First-principles data

[r2SCAN+rVV10] C5H11Cl2O3V [P-1]: energy separation between the two highest valence bands = 0.09 eV
[r2SCAN+rVV10] C11H20N2O3 [P1]: energy separation between the two highest valence bands = 0.22 eV